| crystal | space group | system | method | result |
|---|---|---|---|---|
| 10H-carborundum | #156 | uniaxially strained by -1% along [0001] | SevenNet-0 (machine-learned potential) | energy relative to the unstrained structure 1.271 meV/atom; axial stress under uniaxial loading (tensile positive) -3.891 GPa |
| Ti3CN2 | P21/m | -3% biaxial strain in the (001) plane | LDA | DOS near E<sub>F</sub> (about ±0.4 eV) 0.320 states/eV per atom; energy relative to the unstrained structure 35.67 meV/atom; average in-plane stress (tensile positive) -21.51 GPa |